{"compound": "indium monophosphide (InP)", "system": "Au incorporated on the In sublattice, q = -2", "method": "r2SCAN meta-GGA", "P Bader charge averaged over 4 atoms located 2.4 Å from the center of the defect [e]": -0.62, "In Bader charge averaged over 11 atoms located 4.1 Å from the center of the defect [e]": 0.81}